A Zn atom (with a share of the trapped electrons; neighbours O at 1.90, 1.93, 1.96 and 2.20 Å; nearest metal Zn at 2.92 Å; 2.23 Å from the defect) at an O vacancy (charge 0; the missing O was bonded to 2 In and 2 Zn; nearest metals Zn at 2.1 Å, Zn at 2.2 Å, In at 2.3 Å, In at 2.6 Å and Zn at 3.3 Å) in amorphous ternary oxide containing indium and zinc in a mole ratio of 1 to 2 was studied in r2SCAN (remark: such values missed their lab check; a learned potential made the glass), where its ⁶⁷Zn NQCC (C_Q) equals 32.6 MHz and its EFG tensor asymmetry equals 0.25.

A Zn atom (bonded to 4 O; 3.88 Å from the defect) at interstitial H (charge -1; as H on metal; nearest metals Zn at 1.6 Å, In at 2.0 Å, In at 2.7 Å, Zn at 2.7 Å and Zn at 2.8 Å) in amorphous In-Zn oxide (In:Zn = 1:1) was studied in HSE06 on r2SCAN geometries (remark: such values missed their lab check; a learned potential made the glass; usually not the lowest form at this charge; includes a lasting rearrangement of the glass), where its ⁶⁷Zn NQCC (C_Q) equals 26.8 MHz.

Within HSE06 on r2SCAN geometries, a Zn atom (bonded to 4 O; 3.39 Å from the defect) at an O vacancy (charge 0; the missing O was bonded to 1 In and 3 Zn; nearest metals In at 2.1 Å, Zn at 2.2 Å, Zn at 2.5 Å, Zn at 2.7 Å and Zn at 3.1 Å) in amorphous ternary oxide containing indium and zinc in a mole ratio of 1 to 5 (remark: such values missed their lab check; a learned potential made the glass; it may ionize in a larger cell; the sign means little, as η is near 1) is found to have a ⁶⁷Zn NQCC (C_Q) of 17.0 MHz.

Within HSE06 on r2SCAN geometries, a Zn atom (bonded to 4 O; 3.38 Å from the defect) at an O vacancy holding one H (charge -1; as H on metal; the missing O was bonded to 2 In and 2 Ga; nearest metals In at 1.6 Å, In at 2.1 Å, Ga at 2.2 Å, Ga at 2.3 Å and Zn at 3.4 Å) in amorphous indium gallium zinc oxide with an atomic ratio of In:Ga:Zn = 2:3:1 (remark: such values missed their lab check; a learned potential made the glass; metals trap two of the electrons, and in HSE06 such forms are almost never as stable as charge +1) is found to have a ⁶⁷Zn NQCC (C_Q) of 25.5 MHz.

Within r2SCAN, a Zn atom (bonded to 4 O; 3.86 Å from the defect) at an O vacancy holding one H (charge -1; as H on metal; the missing O was bonded to 2 In and 2 Zn; nearest metals Zn at 1.9 Å, In at 2.1 Å, Zn at 2.7 Å, In at 3.0 Å and Ga at 3.2 Å) in amorphous In-Ga-Zn oxide (In:Ga:Zn = 1:1:2) (remark: such values missed their lab check; a learned potential made the glass; metals trap two of the electrons, and in HSE06 such forms are almost never as stable as charge +1) is found to have a ⁶⁷Zn NQCC (C_Q) of 43.1 MHz and an EFG tensor asymmetry of 0.11.

A Zn atom (neighbours O at 1.97, 2.00 and 2.01 Å; H at 1.67 Å; nearest metal Zn at 3.29 Å; 1.67 Å from the defect) at an O vacancy holding two H (charge 0; as two H on metals; the missing O was bonded to 3 In and 1 Zn; nearest metals In at 2.1 Å, In at 2.1 Å, Zn at 2.3 Å, In at 2.5 Å and Zn at 2.9 Å) in amorphous In-Ga-Zn oxide (In:Ga:Zn = 3:1:1) was studied in HSE06 on r2SCAN geometries (remark: such values missed their lab check; a learned potential made the glass), where its ⁶⁷Zn NQCC (C_Q) equals -9.8 MHz and its EFG tensor asymmetry equals 0.79.

A Zn atom (bonded to 4 O; to 5 O without the defect; 3.74 Å from the defect) at an O vacancy (charge +2; the missing O was bonded to 1 Ga and 2 Zn; nearest metals Zn at 2.1 Å, Zn at 2.3 Å, Ga at 2.9 Å, Zn at 3.1 Å and Zn at 3.2 Å) in amorphous indium gallium zinc oxide with an atomic ratio of In:Ga:Zn = 1:1:4 was studied in LAK on r2SCAN geometries (remark: such values missed their lab check; a learned potential made the glass; the sign means little, as η is near 1), where its ⁶⁷Zn NQCC (C_Q) equals 22.0 MHz.

Within HSE06 on r2SCAN geometries, a Zn atom (bonded to 4 O; 3.42 Å from the defect) at an O vacancy with one H 4.0 Å away (charge -1; as H on metal; the missing O was bonded to 2 Ga and 2 Zn; the metals nearest to the vacant site are Ga at 1.3 Å, Zn at 1.8 Å, Zn at 2.0 Å, Zn at 3.1 Å and Ga at 3.6 Å) in amorphous indium gallium zinc oxide with an atomic ratio of In:Ga:Zn = 1:3:6 (remark: such values missed their lab check; a learned potential made the glass; metals trap two of the electrons, and in HSE06 such forms are almost never as stable as charge +1; includes a lasting rearrangement of the glass) is found to have a ⁶⁷Zn NQCC (C_Q) of 26.3 MHz.

Within r2SCAN, a Zn atom (bonded to 4 O; 3.34 Å from the defect) at interstitial H (charge -1; as H on metal; nearest metals Ga at 1.5 Å, Zn at 2.8 Å, Zn at 2.9 Å, Ga at 3.1 Å and Ga at 3.2 Å) in amorphous ternary oxide containing gallium and zinc in a mole ratio of 1 to 1 (remark: such values missed their lab check; a learned potential made the glass; usually not the lowest form at this charge) is found to have a ⁶⁷Zn NQCC (C_Q) of -24.2 MHz and an EFG tensor asymmetry of 0.71.

Within r2SCAN, a Zn atom (bonded to 4 O; 3.94 Å from the defect) at an O vacancy with one H 3.6 Å away (charge -1; as H on metal; the missing O was bonded to 1 In, 2 Ga and 1 Zn; the metals nearest to the vacant site are Ga at 1.3 Å, In at 1.7 Å, Zn at 2.7 Å, Ga at 3.1 Å and Zn at 3.3 Å) in amorphous In-Ga-Zn oxide (In:Ga:Zn = 2:1:3) (remark: such values missed their lab check; a learned potential made the glass; metals trap two of the electrons, and in HSE06 such forms are almost never as stable as charge +1) is found to have a ⁶⁷Zn NQCC (C_Q) of 24.8 MHz and an EFG tensor asymmetry of 0.53.

A Zn atom (bonded to 5 O; to 4 O without the defect; 3.90 Å from the defect) at an O vacancy (charge +2; the missing O was bonded to 4 In; nearest metals In at 2.4 Å, In at 2.4 Å, In at 2.7 Å, In at 2.9 Å and Zn at 3.6 Å) in amorphous In-Zn oxide (In:Zn = 2:1) was studied in HSE06 on r2SCAN geometries (remark: such values missed their lab check; a learned potential made the glass), where its ⁶⁷Zn NQCC (C_Q) equals -27.2 MHz.

A Zn atom (bonded to 5 O; 2.94 Å from the defect) at an O vacancy holding two H (charge +2; as one H on metal and a hydroxyl; the missing O was bonded to 4 Zn; nearest metals Zn at 1.8 Å, Zn at 1.9 Å, Zn at 2.1 Å, Zn at 2.4 Å and Zn at 3.4 Å) in amorphous ternary oxide containing gallium and zinc in a mole ratio of 1 to 2 was studied in HSE06 on r2SCAN geometries (remark: such values missed their lab check; a learned potential made the glass), where its ⁶⁷Zn NQCC (C_Q) equals 13.3 MHz.

A Zn atom (bonded to 3 O and 1 H; to 4 O without the defect; 1.97 Å from the defect) at an O vacancy holding two H (charge 0; as two H on metals; the missing O was bonded to 2 Ga and 1 Zn; nearest metals Ga at 2.0 Å, Zn at 2.0 Å, Ga at 2.3 Å, Ga at 3.2 Å and Ga at 3.2 Å) in amorphous ternary oxide containing gallium and zinc in a mole ratio of 2 to 1 was studied in r2SCAN (remark: such values missed their lab check; a learned potential made the glass), where its ⁶⁷Zn NQCC (C_Q) equals 35.5 MHz and its EFG tensor asymmetry equals 0.39.

A Zn atom (bonded to 4 O; 3.43 Å from the defect) at interstitial H (charge -1; as H on metal; nearest metals Zn at 1.6 Å, Zn at 1.6 Å, Zn at 2.8 Å, Zn at 2.9 Å and Zn at 3.2 Å) in amorphous ternary oxide containing gallium and zinc in a mole ratio of 1 to 5 was studied in r2SCAN (remark: such values missed their lab check; a learned potential made the glass; usually not the lowest form at this charge; includes a lasting rearrangement of the glass), where its ⁶⁷Zn NQCC (C_Q) equals 24.5 MHz and its EFG tensor asymmetry equals 0.78.

Within HSE06 on r2SCAN geometries, a Zn atom (bonded to 4 O; 2.94 Å from the defect) at interstitial H (charge -1; as a hydroxyl; nearest metals In at 2.6 Å, Zn at 2.7 Å, In at 2.7 Å, Zn at 2.9 Å and Zn at 2.9 Å) in amorphous ternary oxide containing indium and zinc in a mole ratio of 1 to 3 (remark: such values missed their lab check; a learned potential made the glass; it may ionize in a larger cell; metals trap two of the electrons, and in HSE06 such forms are almost never as stable as charge +1; includes a lasting rearrangement of the glass) is found to have a ⁶⁷Zn NQCC (C_Q) of -21.3 MHz.

A Zn atom (bonded to 4 O at 1.93 to 2.03 Å) (the higher in coupling of 2 such) in amorphous In-Ga-Zn oxide (In:Ga:Zn = 2:1:2) (defect-free, quenched sample 6) was studied in r2SCAN (remark: such values missed their lab check; a learned potential made the glass), where its ⁶⁷Zn NQCC (C_Q) equals 18.5 MHz and its EFG tensor asymmetry equals 0.52.

A Zn atom (bonded to 4 O; 3.53 Å from the defect) at an O vacancy holding one H (charge -1; as H on metal; the missing O was bonded to 2 In and 2 Zn; nearest metals In at 1.6 Å, In at 2.0 Å, Zn at 2.1 Å, Zn at 3.2 Å and Zn at 3.5 Å) in amorphous indium gallium zinc oxide with an atomic ratio of In:Ga:Zn = 5:1:3 was studied in r2SCAN (remark: such values missed their lab check; a learned potential made the glass; metals trap two of the electrons, and in HSE06 such forms are almost never as stable as charge +1), where its ⁶⁷Zn NQCC (C_Q) equals 28.1 MHz and its EFG tensor asymmetry equals 0.68.